DFT results

S1 Se2 Te2 Zn5(11-20) in R3m, slab thickness = 8.3 Å by Stillinger-Weber (force field) → E_surf 0.81 J/m²